Compound & Space group & Theory & ΔE$_{f}$ [eV/atom] \\
\hline
strontium cerium nickel germanide (SrCeNi$_{2}$Ge$_{4}$) & Amm2 & r2SCAN meta-GGA & -0.7 \\
sodium thallium beryllium fluoride (NaTlBe$_{2}$F$_{6}$) & C2/c & r2SCAN meta-GGA & -3.1 \\